When orthorhombic Ag1 Cs1 F5 Ni1 in Imma is calculated with r²SCAN+U, the other spins edge below the valence band top is 0.11 eV and the other spins edge above the conduction band bottom is 3.21 eV. When Ce3Cm5N8 in R-3m is calculated with r²SCAN, the computed band gap is 0.00 eV. When Ti4CN in P21/c is calculated with r²SCAN, the field gradient Vzz (C) is 0.67 ×10²¹ V/m², the field gradient's asymmetry (C) is 0.18, the field gradient Vzz (N) is -0.49 ×10²¹ V/m², the field gradient's asymmetry (N) is 0.24, the quadrupole coupling size (N) is 0.243 MHz and the highest NQR line (N) is 0.196 MHz. We ran r²SCAN on orthorhombic Ir3 Rh3 V2 in Amm2 and found that its colour CIELAB (L*) is 87, its colour CIELAB (a*) is -1, its colour CIELAB (b*) is -1 and its colour CIELAB (C*) is 2. We ran r²SCAN on tetragonal Cu1 Hf3 Pd2 in P4/mmm and found that its colour CIELAB (L*) is 81, its colour CIELAB (a*) is 0.00, its colour CIELAB (b*) is 23 and its colour CIELAB (C*) is 23. We ran r²SCAN+U on monoclinic Ba2 Fe2 O13 Ti4 in C2/m and found that its mean Bader charge (Ba) is 1.64 e, its mean Bader charge (Fe) is 1.91 e, its mean Bader charge (Ti) is 2.36 e and its mean Bader charge (O) is -1.27 e. When Sc5Ti3N8 in R-3m is calculated with r²SCAN, the interband ε2 (3 eV) is 4.2 and the interband ε2 (5 eV) is 6.9. When orthorhombic Mg1 O4 Rh1 Sc1 in Imma is calculated with r²SCAN, the distance to the next valence band is 0.17 eV. When monoclinic Ag1 O8 S2 Y1 in P2$_{1}$/m is calculated with r²SCAN, the elastic constant (C11) is 81.3 GPa, the elastic constant (C12) is 33.4 GPa, the elastic constant (C13) is 25.6 GPa, the elastic constant (C22) is 151 GPa, the elastic constant (C23) is 48.5 GPa and the elastic constant (C33) is 47.0 GPa. We ran r²SCAN on rhombohedral C1 Te1 Zr2 in R3m and found that its formation energy is -1.03 eV per atom. When tetragonal B2 C1 Ni2 Sc1 in I4/mmm is calculated with r²SCAN, the field gradient Vzz (C) is -2.19 ×10²¹ V/m² and the field gradient's asymmetry (C) is 0.00. We ran r²SCAN+rVV10 on orthorhombic Lu1 Rb1 S4 Si1 in Pnma and found that its distance to the next valence band is 0.00 eV.